Calculated properties

According to MACE-MPA-0 (machine-learned potential), CuGaSn2O6 (copper gallium tin oxide) (R3) has a formation enthalpy of -1.5 eV per atom. According to revTPSS, pyrite-type MgO2 (remark: doubtful: it includes the strain energy of another functional's geometry) has a formation enthalpy of -1.8 eV per atom. In experiments on it, the formation enthalpy is -148.9 kcal/mol (298 K). According to PBE, intermetallic Mn9Pd2Pb (Imm2) has a formation enthalpy of 0.2 eV per atom. At the rev-vdW-DF2 level, SnGeO2 (Cmc21) shows a formation enthalpy of -1.3 eV per atom. At the MACE-MPA-0 (machine-learned potential) level, AuInS2 (gold indium sulfide) (C2/m) shows a formation enthalpy of -0.2 eV per atom. According to PBE, Sm4CoPd4As5 (Cmcm) has a formation enthalpy of -1.0 eV per atom. According to WC, CuAu-ordered AgInSe2 (P-4m2) has a formation enthalpy of -0.4 eV per atom. When AgInSe2 (I-42d) is measured, the formation enthalpy is -241.8 kJ/mol. According to LAK, rutile-type TaO2 (remark: doubtful: it includes the strain energy of another functional's geometry) has a formation enthalpy of -2.9 eV per atom. At the PBE level, Ta3NbSe16I2 (F222) (remark: doubtful: it includes the strain energy of another functional's geometry) shows a formation enthalpy of -0.5 eV per atom. According to BLYP, ZrRuC (zirconium ruthenium carbide) (P-62m) has a formation enthalpy of -0.3 eV per atom. At the PBE level, intermetallic Co3Ni4Ag (P2/m) shows a formation enthalpy of 0.2 eV per atom. At the PET-OMat-S (machine-learned potential) level, NiPdGeSi (Pm) shows a formation enthalpy of -0.4 eV per atom. At the PET-OMat-S (machine-learned potential) level, Nb2SnC MAX phase (P63/mmc) shows a formation enthalpy of -0.5 eV per atom. At the PBE level, Ni4MnC2Si (I4/mcm) shows a formation enthalpy of 0.1 eV per atom. According to PBEsol, FeAsI (Pmn21) has a formation enthalpy of -0.1 eV per atom. According to MACE-MPA-0 (machine-learned potential), Ta3Nb3CN5 (Cm) has a formation enthalpy of -1.0 eV per atom. At the PBEsol level, Sr2TiRuO6 (strontium titanium ruthenium oxide) (P4/mcc) (remark: doubtful: it includes the strain energy of another functional's geometry) shows a formation enthalpy of -2.6 eV per atom. At the PBEsol level, YLiOTe (P3m1) shows a formation enthalpy of -1.9 eV per atom. At the r2SCAN level, CsTaSe3 (cesium tantalum selenide) (P63mc) shows a formation enthalpy of -1.2 eV per atom. At the LDA level, Au2PbSb2 (gold lead antimonide) (Cmcm) (remark: doubtful: it includes the strain energy of another functional's geometry) shows a formation enthalpy of 0.3 eV per atom. At the r2SCAN level, Al4PSb3 (Pmm2) shows a formation enthalpy of -0.3 eV per atom. According to r2SCAN, As4SeS (Pc) (remark: doubtful: it includes the strain energy of another functional's geometry) has a formation enthalpy of 0.1 eV per atom. According to PBEsol, Ru3Co (Immm) has a formation enthalpy of 0.4 eV per atom. At the r2SCAN level, AuGaF4 (gold gallium fluoride) (Cmmm) (remark: doubtful: it includes the strain energy of another functional's geometry) shows a formation enthalpy of -2.0 eV per atom.